Simulation summary

Within PBEsol at r2SCAN's lattice, C on O's site next to Nb on Hf's site in monoclinic HfO2 [P21/c] (charge -1, at a 4-fold site of O, C1 symmetry) is found to have a C-Nb bond distance at the defect site of 1.931 Å.